DFT results

reaction Mo((CH3)3CN)2(N(CH3)2)2* → Mo((CH3)3CN)(N(CH3)2)2* + (CH3)3CN* on Mo(110) precovered with 3.4 C2H5 per nm², supercell area of 1.75 nm² / harmonic transition-state theory on optB88-vdW//rev-vdW-DF2 (remark: the same calculation in rev-vdW-DF2 missed its lab check on clean surfaces' barriers; may be too fast, as any rise to the separated fragments isn't counted) / log10 of the reaction probability per collision from the gas (300 °C, if the layer doesn't block it) 0.0